With HISS+SOC, we obtain for Sc₂GeO₄ in R3̄m a theoretical band gap of 0.00 eV.
With HISS, we obtain for In₂Ga₄Te₃SSe₂ in Cm a theoretical band gap of 2.11 eV.